| compound | symmetry | case | method | remark | result |
|---|---|---|---|---|---|
| scandium indium sulfide (Sc3InS6) | R3 | - | PBEsol | - | modulus of rigidity (Hill average) 30.82 GPa; Young's modulus E in the Hill approximation 82.49 GPa; elastic constant C11 125.0 GPa; elastic constant C12 68.01 GPa |
| Y-Ti-Rh compound YTi2Rh3 | P4/mmm | - | LDA | - | N(E) within ~0.2 eV of E_F 0.745 states/eV per atom |
| Hg3ZnSeTe3 | R3m | Sb substituting for Te (next to 4 Hg), 1 in 12 | revPBE0 | - | calculated energy gap between occupied and unoccupied states 0.000 eV |
| barium palladium arsenide (Ba2Pd3As3) | Immm | - | PBEsol | - | N(E) within ~0.4 eV of E_F 0.378 states/eV per atom |
| yttrium scandium telluride (YScTe3) | P21/m | (010)-oriented surface, film thickness 6.3 Å | HISS+SOC | - | E_vac − E_CBM 3.93 eV |
| lead palladium fluoride (PbPdF4) | I4/mcm | neutral Pd(i) center, 24-atom host supercell | DSH | - | calculated largest spacing between adjacent energy levels near the Fermi level 3.939 eV; calculated energy gap between occupied and unoccupied states 3.939 eV |
| Co2CaB2N | I4/mmm | - | PET-OMat-S (machine-learned potential) | - | ΔH_f -0.65 eV per atom |
| Fe2BaB2O7 | R32 | - | DD-RSH-CAM | not the ground state | calculated largest spacing between adjacent energy levels near the Fermi level 7.215 eV; calculated energy gap between occupied and unoccupied states 7.215 eV; largest on-site spin moment 4.237 μ_B |